Simulation summary

Ti2Pt2GeC in R3m, rhombohedral; HSE; calculated E_gap: 1.25 eV
K5AuO2Se in P4/mmm; BLYP; atomic volume: 30.6 Å³/atom
Cs3RbPd2H8 in P-4; r²SCAN; static dielectric constant: 5.8
4H-carborundum, (11-20) biaxial strain, ε = -0.5%; r²SCAN; εzz (z normal to the (11-20) plane): 0.153 %